Computed values

Ga2Al2P3Sb (C2), at 3 GPa
functional: DFT-PBEsol
remark: without LO-TO splitting
highest Γ-point phonon frequency: 454 1/cm

Sc$_3$C (R-3c)
functional: DFT-PBEsol
remark: without LO-TO splitting
highest Γ-point phonon frequency: 438 1/cm

Cu$_3$Sn (P6$_3$/mmc), (11-20) biaxial strain, ε = +3%
functional: PET-MAD-S 1.6 (machine-learned potential)
remark: without LO-TO splitting
highest Γ-point phonon frequency: 206 1/cm

MgHg2ZnTe4 (P3m1), +3.38% shear strain between [11-20] and [0001]
functional: PET-OMat-S (machine-learned potential)
remark: without LO-TO splitting
highest Γ-point phonon frequency: 248 1/cm

Sc2Hf3N4 (P-3m1)
functional: PET-OMAD-S (machine-learned potential)
remark: without LO-TO splitting
highest Γ-point phonon frequency: 570 1/cm

L12 ZrAl3 (Pm-3m)
functional: PET-OMat-S (machine-learned potential)
remark: without LO-TO splitting
highest Γ-point phonon frequency: 314 1/cm

CdZn2STe2 (I-4m2), +3% uniaxial strain along [001]
functional: DFT-r2SCAN
remark: without LO-TO splitting
highest Γ-point phonon frequency: 258 1/cm

BaMg$_2$O$_3$ (Immm), pressurized to 4 GPa
functional: DFT-r2SCAN
remark: without LO-TO splitting
highest Γ-point phonon frequency: 561 1/cm